Within DFT (PBE), the (110) surface of KTlI2 (P4/mmm) (12.2 Å film) is found to have an ionization potential of 5.27 eV.

PtCuAl4 (I422) was studied in PET-MAD-S 1.6 (machine-learned potential), where its average volume per atom equals 15.3 A^3/atom.

Within r2SCAN+D3(BJ), tetragonal PbF2 (lead difluoride) (P4_12_12) (remark: doubtful: it includes the strain energy of another functional's geometry) is found to have an enthalpy of formation of -2.60 eV atom⁻¹. In experiments on PbF2 (phase not stated), the formation enthalpy is -677 kJ/mol (298 K).

rhombohedral ZnSiN2 (zinc silicon nitride) (R3m) was studied in DFT (PBEsol), where its average volume per atom equals 10.5 A^3/atom.